Calculated properties

[r2SCAN+U+rVV10] K3FeCl5 [I422]: E_f = -1.9 eV/atom
[r2SCAN+rVV10] CsMnAmSe3 [#63]: E_f = -1.5 eV/atom
[r²SCAN] ZnAlAsS [#160]: E_f = -0.8 eV/atom
[r²SCAN] Ag6ZnGa5 [#12]: E_f = 0.0 eV/atom
[r²SCAN] Be4H7Br [Pmn21]: E_f = -0.2 eV/atom
[r2SCAN+U] iota-phase Ce7O12: E_f = -3.8 eV/atom
[r²SCAN] La8Ru2Zn [#12]: E_f = -0.2 eV/atom
[r2SCAN+rVV10] Cs13Nb2In6As10 [#2]: E_f = -0.6 eV/atom
[r²SCAN] Ti6AlSb2 [#189]: E_f = -0.5 eV/atom
[r²SCAN] Sc4AgZn2Ga [#166]: E_f = -0.4 eV/atom
[r²SCAN] MgIr2Ga3 [#65]: E_f = -0.5 eV/atom
[r²SCAN] Sr4Pd3Ge [#25]: E_f = -0.6 eV/atom